Relaxed structures from a DFT study of interstitial H at the Cd core of the 30° Shockley partial in CdTe (F-43m)

They can include metastable forms and reference structures, such as a clean host or a free molecule. Learned potentials proposed many of the starting structures, and made any amorphous part.

The defect in the dipole's cell (Cd288HTe288, charge +1), relaxed in r2SCAN:
577
Lattice="24.8616 -22.7179 1.0841 23.4425 22.7179 -1.3517 0 0 18.5481" pbc="T T T"
Cd 33.178 11.877 -0.665
Te 14.421 10.774 -0.628
Te 30.519 10.89 -0.55
Te 19.814 7.051 -0.487
Te 27.887 7.088 -0.456
Cd 30.539 8.069 -0.528
Te 22.479 10.841 -0.485
Cd 17.099 11.74 -0.544
Cd 25.155 11.799 -0.487
Te 17.127 14.609 -0.536
Te 25.174 14.638 -0.459
Cd 19.826 15.547 -0.464
Cd 27.852 15.613 -0.504
Cd 27.952 4.26 -0.361
Cd 22.488 7.995 -0.449
Te 19.887 18.399 -0.379
Te 27.894 18.444 -0.419
Cd 22.587 19.371 -0.367
Te 30.88 -0.514 -0.142
Cd 17.447 0.367 -0.056
Cd 25.513 0.47 -0.14
Cd 33.477 0.532 -0.123
Te 20.356 -4.252 0.127
Cd 31.091 -3.351 0.108
Cd 23.011 -3.311 0.059
Te 36.636 -4.232 0.207
Te 33.901 -8.068 0.26
Te 17.766 -8.033 0.345
Cd 15.043 -3.247 0.343
Cd 36.563 -7.119 0.373
Cd 12.417 -7.074 0.614
Cd 39.345 -3.358 0.625
Te 9.738 -8.03 0.732
Te 12.399 -4.28 0.691
Cd 7.136 -3.284 0.849
Te 39.59 -0.491 0.907
Te 47.591 -0.503 0.859
Cd 44.954 0.472 0.925
Te 7.231 -0.452 0.965
Cd 4.598 0.496 1.089
Te 4.87 3.33 1.328
Cd 7.594 4.243 1.339
Cd 39.954 4.395 1.332
Te 7.653 7.099 1.444
Te 39.928 7.191 1.409
Cd 37.231 0.775 1.569
Te 13.119 3.169 1.619
Te 37.252 3.524 1.64
Cd 10.371 7.956 1.559
Cd 34.535 8.142 1.628
Te 34.532 10.947 1.644
Te 15.769 7.017 1.748
Cd 13.065 11.765 1.657
Cd 15.78 4.147 1.79
Te 31.9 7.121 1.785
Cd 18.445 7.963 1.825
Te 18.448 10.826 1.783
Te 26.504 10.864 1.83
Cd 21.131 11.767 1.833
Cd 29.172 11.838 1.772
Te 29.18 14.664 1.807
Te 21.265 3.298 1.935
Cd 31.93 4.304 1.866
Te 23.859 7.077 1.876
Cd 26.525 8.03 1.86
Te 21.157 14.618 1.854
Cd 23.843 15.578 1.863
Te 23.897 18.419 1.946
Cd 26.585 19.399 1.908
Cd 13.599 0.296 1.989
Te 29.311 3.292 1.96
Cd 23.927 4.238 1.966
Te 26.875 -0.493 2.184
Te 34.874 -0.506 2.188
Cd 21.506 0.47 2.171
Cd 29.517 0.469 2.162
Te 18.872 -0.49 2.257
Cd 24.405 -18.444 2.444
Te 24.381 -4.258 2.381
Te 32.496 -4.273 2.433
Cd 27.044 -3.325 2.371
Te 21.716 -19.419 2.516
Te 24.47 -15.609 2.529
Cd 27.158 -14.663 2.504
Te 27.173 -11.819 2.526
Cd 29.858 -10.896 2.546
Te 21.781 -8.028 2.543
Te 29.844 -8.043 2.498
Cd 24.448 -7.091 2.486
Cd 35.179 -3.372 2.484
Cd 19.005 -3.312 2.451
Cd 19.177 -14.609 2.624
Te 35.245 -11.885 2.63
Cd 21.821 -10.853 2.57
Cd 32.522 -7.134 2.568
Te 16.37 -4.286 2.627
Te 19.145 -11.796 2.667
Te 37.95 -8.07 2.672
Cd 16.42 -7.094 2.672
Cd 13.772 -10.845 2.848
Te 13.754 -8.038 2.915
Cd 40.647 -7.159 2.859
Te 40.701 -4.291 2.93
Cd 43.422 -3.365 3.02
Cd 11.123 -3.281 3.036
Cd 8.412 -7.075 3.059
Te 8.439 -4.258 3.148
Te 43.591 -0.517 3.226
Cd 40.987 0.522 3.24
Te 11.188 -0.477 3.328
Cd 8.579 0.529 3.264
Te 3.266 -0.477 3.4
Cd 0.623 0.48 3.454
Te 41.185 3.321 3.627
Te 8.949 3.339 3.665
Cd 38.589 8.13 3.741
Cd 11.72 4.161 3.867
Te 11.703 7.034 3.9
Te 35.902 7.222 3.936
Cd 35.851 4.432 3.971
Te 14.41 10.819 3.984
Cd 33.179 11.881 3.971
Te 17.216 3.271 4.149
Cd 14.398 7.936 4.055
Cd 30.538 8.072 4.102
Te 30.519 10.893 4.084
Cd 17.094 11.755 4.094
Te 17.123 14.621 4.095
Cd 27.853 15.614 4.133
Te 33.286 3.323 4.188
Cd 19.881 4.215 4.245
Te 19.82 7.064 4.157
Te 27.887 7.088 4.178
Cd 22.495 8.001 4.193
Te 22.483 10.845 4.154
Cd 25.16 11.802 4.151
Te 25.174 14.64 4.177
Cd 19.82 15.553 4.171
Te 27.897 18.445 4.216
Te 25.303 3.297 4.295
Cd 27.951 4.258 4.269
Te 19.879 18.405 4.251
Cd 22.58 19.372 4.269
Te 14.904 -0.507 4.499
Te 22.872 -0.483 4.498
Te 30.874 -0.509 4.496
Cd 25.516 0.47 4.489
Cd 33.479 0.522 4.491
Cd 17.526 0.461 4.582
Cd 28.41 -18.448 4.736
Te 28.42 -4.267 4.698
Cd 23.018 -3.312 4.694
Cd 31.09 -3.345 4.733
Te 25.71 -19.405 4.757
Cd 20.432 -18.429 4.841
Te 28.488 -15.603 4.819
Cd 25.829 -10.877 4.843
Te 25.801 -8.037 4.807
Cd 28.473 -7.111 4.807
Te 20.367 -4.262 4.769
Te 36.626 -4.219 4.825
Te 20.47 -15.605 4.933
Cd 31.189 -14.686 4.851
Cd 23.152 -14.648 4.852
Te 23.151 -11.816 4.885
Te 31.21 -11.828 4.864
Cd 33.907 -10.936 4.945
Te 33.917 -8.06 4.878
Cd 20.431 -7.085 4.866
Cd 15.027 -3.285 4.945
Cd 17.802 -10.854 4.995
Te 17.77 -8.041 4.985
Cd 36.595 -7.106 4.968
Te 15.121 -11.782 5.155
Cd 39.332 -3.377 5.245
Cd 12.419 -7.082 5.25
Te 9.737 -8.026 5.37
Te 12.395 -4.279 5.35
Cd 7.14 -3.289 5.478
Te 39.586 -0.502 5.545
Te 47.582 -0.502 5.495
Te 7.248 -0.455 5.589
Cd 44.943 0.471 5.556
Cd 4.613 0.498 5.724
Cd 12.492 0.292 5.828
Te 4.881 3.33 5.964
Cd 7.611 4.238 5.996
Cd 39.955 4.388 5.959
Te 39.929 7.186 6.044
Te 7.659 7.096 6.089
Cd 37.23 0.772 6.196
Te 13.036 3.16 6.186
Cd 10.381 7.939 6.237
Te 37.252 3.522 6.273
Cd 34.535 8.145 6.261
Te 34.532 10.95 6.279
Cd 13.059 11.778 6.281
Cd 15.746 4.057 6.443
Te 15.744 6.959 6.376
Te 31.898 7.13 6.418
Te 18.438 10.808 6.413
Cd 29.174 11.834 6.41
Te 29.178 14.66 6.444
Cd 31.923 4.315 6.487
Te 23.866 7.076 6.514
Cd 18.411 7.94 6.463
Cd 26.531 8.029 6.497
Te 26.506 10.862 6.467
Cd 21.12 11.758 6.468
Te 21.151 14.611 6.487
Cd 23.838 15.575 6.499
Cd 26.587 19.397 6.544
Te 21.276 3.296 6.578
Te 29.307 3.296 6.595
Cd 23.936 4.238 6.606
Te 23.896 18.417 6.579
Te 26.867 -0.492 6.821
Te 34.867 -0.498 6.82
Cd 21.519 0.467 6.805
Cd 29.506 0.473 6.793
Te 18.886 -0.483 6.891
Te 24.377 -4.259 7.021
Cd 27.038 -3.324 7.001
Cd 24.4 -18.445 7.079
Cd 27.156 -14.662 7.137
Te 29.842 -8.042 7.13
Cd 24.448 -7.092 7.123
Te 32.49 -4.268 7.066
Cd 35.172 -3.365 7.084
Cd 18.992 -3.309 7.072
Te 21.712 -19.421 7.151
Te 24.468 -15.609 7.164
Te 27.172 -11.818 7.161
Cd 21.821 -10.854 7.207
Cd 29.856 -10.895 7.174
Te 21.781 -8.029 7.185
Cd 32.519 -7.129 7.162
Cd 19.177 -14.612 7.26
Te 35.247 -11.895 7.271
Te 19.145 -11.798 7.306
Te 37.945 -8.057 7.305
Cd 16.421 -7.078 7.301
Te 16.358 -4.275 7.258
Cd 13.771 -10.838 7.484
Cd 40.645 -7.156 7.49
Te 13.757 -8.033 7.553
Te 40.697 -4.288 7.562
Cd 8.408 -7.076 7.699
Cd 43.419 -3.363 7.651
Cd 11.084 -3.219 7.668
Te 8.425 -4.262 7.788
Te 43.59 -0.516 7.864
Cd 8.645 0.42 7.904
Cd 40.986 0.524 7.861
Te 3.269 -0.479 8.03
Cd 0.624 0.479 8.084
Te 11.235 -0.488 8.161
Te 8.93 3.275 8.312
Te 41.183 3.322 8.26
Cd 38.591 8.136 8.372
Cd 11.703 4.016 8.526
Cd 35.856 4.441 8.598
Te 11.709 6.939 8.551
Te 35.903 7.231 8.57
Te 14.414 10.794 8.592
Cd 33.179 11.877 8.609
Cd 14.382 7.909 8.672
Cd 30.541 8.068 8.744
Te 30.52 10.89 8.724
Cd 17.096 11.746 8.724
Te 17.118 14.616 8.728
Te 17.202 3.224 8.792
Te 33.279 3.358 8.817
Te 19.816 7.051 8.784
Te 27.889 7.088 8.818
Cd 22.49 7.995 8.825
Te 22.48 10.841 8.788
Cd 25.157 11.798 8.786
Te 25.174 14.637 8.811
Cd 19.819 15.549 8.803
Cd 27.853 15.612 8.769
Te 25.307 3.296 8.936
Cd 19.853 4.198 8.872
Cd 27.955 4.26 8.908
Te 19.881 18.402 8.88
Te 27.895 18.444 8.855
Cd 22.583 19.371 8.902
Te 14.864 -0.556 8.96
Te 22.869 -0.482 9.142
Te 30.865 -0.507 9.127
Cd 25.514 0.469 9.131
Cd 33.45 0.565 9.083
Cd 17.449 0.367 9.219
Te 28.406 -4.271 9.333
Cd 23.012 -3.311 9.332
Te 25.709 -19.406 9.39
Cd 28.409 -18.452 9.366
Te 25.804 -8.039 9.444
Cd 28.476 -7.114 9.441
Te 20.357 -4.252 9.401
Te 36.628 -4.212 9.444
Cd 31.069 -3.345 9.352
Cd 20.431 -18.431 9.477
Te 28.482 -15.605 9.453
Cd 23.153 -14.65 9.489
Cd 31.178 -14.684 9.482
Te 23.151 -11.818 9.521
Te 31.204 -11.826 9.498
Cd 25.828 -10.878 9.478
Te 33.9 -8.065 9.491
Cd 20.427 -7.074 9.503
Te 20.471 -15.606 9.569
Cd 33.902 -10.943 9.57
Cd 17.803 -10.846 9.629
Te 17.766 -8.032 9.619
Cd 36.555 -7.1 9.574
Cd 15.044 -3.246 9.617
Te 15.123 -11.776 9.789
Cd 12.418 -7.073 9.889
Cd 39.338 -3.36 9.87
Te 9.739 -8.03 10.006
Te 12.4 -4.279 9.965
Cd 7.136 -3.284 10.123
Te 47.587 -0.503 10.129
Te 7.231 -0.452 10.238
Te 39.594 -0.494 10.185
Cd 44.949 0.472 10.189
Cd 4.598 0.496 10.362
Te 4.87 3.329 10.601
Cd 7.595 4.241 10.612
Cd 39.957 4.404 10.586
Te 7.653 7.098 10.716
Te 39.93 7.199 10.678
Cd 37.246 0.796 10.812
Cd 10.372 7.956 10.83
Te 13.119 3.171 10.892
Te 37.254 3.542 10.907
Cd 34.538 8.143 10.901
Te 34.533 10.948 10.918
Cd 13.084 11.723 10.894
Te 15.765 7.026 11.011
Te 18.447 10.823 11.048
Cd 29.174 11.836 11.047
Cd 15.778 4.154 11.06
Cd 31.929 4.311 11.14
Te 31.901 7.126 11.061
Cd 18.445 7.96 11.095
Cd 26.527 8.03 11.134
Te 26.505 10.864 11.104
Cd 21.131 11.767 11.105
Te 21.159 14.618 11.119
Te 29.181 14.663 11.081
Cd 23.846 15.579 11.133
Te 21.267 3.298 11.209
Te 29.311 3.298 11.237
Cd 23.929 4.238 11.241
Te 23.861 7.077 11.15
Te 23.893 18.42 11.217
Cd 26.583 19.399 11.181
Cd 13.599 0.298 11.263
Te 34.84 -0.4 11.436
Cd 21.508 0.471 11.446
Cd 29.512 0.477 11.431
Cd 35.052 -3.233 11.534
Te 18.874 -0.489 11.532
Te 26.873 -0.491 11.461
Cd 27.04 -3.322 11.643
Cd 24.403 -18.445 11.715
Te 24.379 -4.257 11.657
Te 32.458 -4.276 11.7
Cd 19.007 -3.311 11.726
Te 21.714 -19.42 11.786
Te 24.468 -15.609 11.802
Cd 27.156 -14.665 11.774
Te 27.168 -11.82 11.798
Cd 21.823 -10.852 11.842
Cd 29.851 -10.899 11.808
Te 21.783 -8.027 11.817
Te 29.843 -8.044 11.772
Cd 24.45 -7.09 11.759
Cd 32.522 -7.142 11.77
Cd 19.18 -14.606 11.894
Te 35.244 -11.879 11.903
Te 19.147 -11.793 11.94
Te 37.971 -8.077 11.894
Cd 16.421 -7.092 11.946
Te 16.371 -4.285 11.901
Cd 13.773 -10.843 12.122
Cd 40.686 -7.168 12.148
Te 13.754 -8.036 12.189
Te 40.704 -4.295 12.186
Cd 8.412 -7.075 12.333
Cd 43.436 -3.366 12.284
Cd 11.123 -3.281 12.31
Te 8.439 -4.258 12.423
Te 43.598 -0.518 12.5
Cd 8.578 0.527 12.538
Cd 41.012 0.557 12.482
Te 11.188 -0.477 12.601
Te 3.264 -0.478 12.673
Cd 0.62 0.477 12.724
Te 8.947 3.338 12.939
Te 41.189 3.347 12.89
Cd 38.592 8.132 13.013
Cd 11.718 4.16 13.141
Cd 35.858 4.437 13.243
Te 11.7 7.034 13.173
Te 35.904 7.226 13.21
Cd 33.18 11.88 13.246
Cd 14.399 7.927 13.325
Te 14.405 10.815 13.254
Te 17.213 3.275 13.42
Te 19.818 7.064 13.429
Cd 30.54 8.071 13.382
Te 22.481 10.846 13.426
Te 30.52 10.892 13.361
Cd 17.099 11.726 13.366
Cd 25.159 11.802 13.424
Te 17.149 14.6 13.366
Te 25.174 14.64 13.45
Cd 19.847 15.555 13.444
Cd 27.853 15.613 13.406
Te 33.286 3.343 13.471
Cd 19.88 4.215 13.518
Cd 27.952 4.261 13.548
Te 27.888 7.089 13.454
Cd 22.494 8.001 13.465
Te 19.878 18.406 13.525
Te 27.895 18.445 13.489
Cd 22.583 19.372 13.543
Te 25.305 3.298 13.571
Te 14.904 -0.507 13.773
Te 22.873 -0.482 13.774
Te 30.869 -0.5 13.774
Cd 25.517 0.472 13.768
Cd 33.46 0.549 13.788
H 36.743 -5.384 13.854
Cd 17.525 0.464 13.854
Te 25.705 -19.408 14.029
Cd 28.405 -18.458 14.009
Te 20.369 -4.261 14.044
Te 28.416 -4.265 13.975
Te 36.632 -3.725 14.046
Cd 23.02 -3.31 13.971
Cd 31.077 -3.329 14.01
Cd 20.441 -18.42 14.111
Te 28.476 -15.613 14.092
Cd 31.178 -14.714 14.125
Cd 23.156 -14.644 14.126
Te 31.174 -11.855 14.139
Cd 25.83 -10.875 14.118
Te 25.805 -8.035 14.081
Cd 20.432 -7.083 14.14
Cd 28.475 -7.107 14.082
Te 20.473 -15.597 14.206
Te 23.152 -11.812 14.158
Cd 33.863 -11.003 14.22
Te 33.829 -8.101 14.156
Cd 15.027 -3.284 14.219
Cd 17.804 -10.853 14.268
Te 17.771 -8.039 14.259
Cd 36.585 -7.87 14.287
Te 15.123 -11.78 14.428
Cd 12.419 -7.082 14.525
Cd 39.532 -3.271 14.529
Te 9.737 -8.026 14.645
Te 12.395 -4.279 14.624
Cd 7.139 -3.289 14.752
Te 47.584 -0.503 14.77
Te 39.628 -0.427 14.825
Cd 44.947 0.475 14.831
Te 7.247 -0.456 14.862
Cd 4.611 0.496 14.997
Cd 12.491 0.292 15.102
Te 4.879 3.328 15.238
Cd 39.961 4.394 15.234
Cd 7.61 4.233 15.272
Te 39.931 7.19 15.318
Te 7.656 7.09 15.365
Cd 37.242 0.789 15.499
Te 13.034 3.16 15.46
Cd 10.379 7.929 15.515
Cd 34.536 8.143 15.539
Te 37.255 3.535 15.553
Te 34.533 10.948 15.555
Cd 13.086 11.692 15.603
Cd 15.745 4.057 15.716
Te 15.741 6.959 15.651
Te 31.9 7.127 15.698
Cd 18.411 7.932 15.739
Te 18.438 10.802 15.691
Te 26.505 10.864 15.741
Cd 21.121 11.756 15.742
Cd 29.173 11.834 15.684
Te 29.177 14.66 15.718
Cd 31.927 4.313 15.783
Te 23.864 7.077 15.787
Cd 26.529 8.03 15.772
Te 21.156 14.61 15.766
Cd 23.843 15.575 15.774
Cd 26.586 19.397 15.818
Te 21.274 3.297 15.852
Te 29.309 3.297 15.874
Cd 23.934 4.239 15.88
Te 23.896 18.417 15.854
Te 26.87 -0.491 16.099
Te 34.876 -0.487 16.104
Cd 21.518 0.468 16.08
Cd 29.509 0.476 16.084
Te 18.884 -0.482 16.164
Te 24.381 -4.257 16.297
Te 32.482 -4.287 16.336
Cd 18.991 -3.309 16.346
Cd 27.042 -3.322 16.287
Te 21.71 -19.417 16.424
Cd 24.4 -18.445 16.354
Te 24.467 -15.609 16.439
Cd 27.154 -14.664 16.413
Te 27.166 -11.82 16.438
Te 29.839 -8.046 16.407
Cd 24.45 -7.09 16.398
Cd 19.179 -14.608 16.535
Te 35.245 -11.9 16.547
Cd 21.823 -10.852 16.482
Cd 29.849 -10.9 16.461
Te 21.782 -8.027 16.459
Cd 32.516 -7.148 16.511
Te 16.358 -4.275 16.532
Cd 35.118 -3.344 16.517
Te 19.147 -11.795 16.58
Cd 16.421 -7.078 16.575
Te 37.99 -8.124 16.664
Cd 13.773 -10.84 16.759
Te 13.757 -8.034 16.828
Cd 40.704 -7.17 16.756
Te 40.712 -4.301 16.862
Cd 43.439 -3.366 16.94
Cd 11.084 -3.22 16.942
Cd 8.407 -7.076 16.974
Te 8.424 -4.262 17.062
Te 43.603 -0.519 17.143
Cd 8.643 0.418 17.178
Cd 41.017 0.551 17.175
Te 3.269 -0.479 17.305
Te 11.233 -0.489 17.434
Cd 0.625 0.479 17.36
Te 41.189 3.345 17.543
Te 8.929 3.273 17.589
Cd 38.591 8.131 17.65
Cd 11.702 4.011 17.801
Te 11.708 6.934 17.828
Te 35.903 7.226 17.848
Cd 35.854 4.437 17.888
Cd 14.384 7.892 17.96
Te 17.201 3.223 18.065
Te 33.287 3.328 18.102
Cd 19.851 4.198 18.147
Te 14.862 -0.558 18.233
Te 25.305 3.297 18.21
Te 22.868 -0.482 18.416
Cd 28.409 -18.452 18.641
Te 28.421 -4.269 18.61
Te 25.708 -19.406 18.665
Te 28.481 -15.606 18.728
Te 25.804 -8.037 18.719
Cd 28.476 -7.113 18.724
Cd 20.441 -18.422 18.755
Te 20.473 -15.599 18.845
Cd 31.177 -14.685 18.76
Cd 23.157 -14.647 18.765
Te 23.152 -11.815 18.797
Te 31.204 -11.828 18.776
Cd 25.829 -10.876 18.759
Cd 20.426 -7.075 18.777
Cd 33.902 -10.946 18.855
Cd 17.802 -10.847 18.905
Te 15.123 -11.78 19.065
